| compound | symmetry | case | functional | result |
|---|---|---|---|---|
| La₂Mn₂CSi₂ | C2/m | - | DFT (r2SCAN) | lattice constant a 11.15 Å; lattice constant b 4.049 Å; lattice constant c 7.242 Å; density 5.929 g/cm³; mean distance to the nearest neighbour 2.212 Å; β of the conventional cell 128.7 ° |
| Zr₃Ni₄Si₃Ge | Imm2 | biaxial ε∥ = -3%, (001) plane | DFT (r2SCAN) | lattice constant a 3.748 Å; lattice constant b 12.38 Å; lattice constant c 6.540 Å; density 7.282 g/cm³; mean distance to the nearest neighbour 2.410 Å; shortest distance from Ge to its first shell of neighbours 2.349 Å |